compound	space group	system	theory	remark	smallest-magnitude ¹⁹F HFC tensor principal component [MHz]	middle-magnitude ¹⁹F HFC tensor principal component [MHz]	principal value of A(¹⁹F) with the largest magnitude [MHz]	core-electron contribution A_1c to the ¹⁹F Fermi contact term [MHz]
bixbyite indium sesquioxide	Ia-3	Zn dopant on an In site neighboring a F dopant on an O site (Zn_In–F_O), charge +1, spin 1/2, on the In site with 6 O at a mean 2.19 Å, about C1 symmetry, nucleus: F with 3 In at 2.18 to 2.35 Å, part of the defect, 3.65 Å from the atom with the most spin	DFT-HSE06	in a test radical the isotropic part was over 25% off the all-electron value	-5.14	-5.80	-6.48	0.84
rutile titania	P42/mnm	F dopant on an O site neighboring an Al dopant on a Ti site (F_O–Al_Ti), charge -1, spin 1/2, about C1 symmetry, nucleus: F with 1 Al at 1.91 Å and 2 Ti at 2.18 to 2.20 Å, part of the defect, 4.44 Å from the atom with the most spin	DFT-HSE06	in a test radical the isotropic part was over 25% off the all-electron value	0.20	-1.09	-1.17	0.17
HfO2	Pca21	F on O's site next to Ti on Hf's site, charge 0, spin 1/2, on the O site with 3 Hf at a mean 2.10 Å, about C1 symmetry, nucleus: F with 1 Ti at 2.15 Å and 2 Hf at 2.26 to 2.27 Å, part of the defect, 2.15 Å from the atom with the most spin	DFT-HSE06	the electron may be partly the host's own; in a test radical the isotropic part was over 25% off the all-electron value	-11.3	-16.2	18.5	-2.44